Calculated properties

formula	symmetry	system	functional	remark	result
Zn₃CTe	Pmmm	-	rSCAN	-	density of states within about 0.2 eV of the Fermi energy 0.209 states/eV per atom
TiSi	Cmmm	+2% uniaxial strain along [100]	DFT (LDA)	doubtful	strain energy 1.854 meV/atom